First-principles data

Q: What does DFT-PBEsol give for Hf3ZrAu4In2 intermetallic (space group Amm2)?
A: The formation enthalpy is -0.5 eV atom⁻¹.

Task: estimate the DFT-PBEsol result for the (101) surface of CuAlSe2 (space group P42/m) (8.3 Å film).
Answer: conduction band minimum below the vacuum level 3.9 eV

Task: estimate the hybrid DFT (HSE06) result for a sheet of GaAlS3.
Answer: ionization potential (IP) 7.4 eV

Q: What does evGW0@r2SCAN give for the barium aluminum telluride BaAl2Te4 (space group P4/nbm)?
A: The calculated lowest direct bandgap is 2.788 eV.